Calculated properties

r2SCAN+rVV10 run on diamond(111), with one H on each top C atom, etch step (*C)3CH + CF3(g) → (*C)3C• + CHF3(g) (CF3• taking H), 0.88 nm² cell (remark: its k-points omit Γ, so the gap may be too wide) finished: slab valence band maximum (VBM) including surface states, relative to vacuum, before reaction = -3.98 eV, slab conduction band minimum (CBM) including surface states, relative to vacuum, before reaction = -0.59 eV, E_HOMO − E_vac of the slab (after the step, any gaseous product desorbed) = -4.11 eV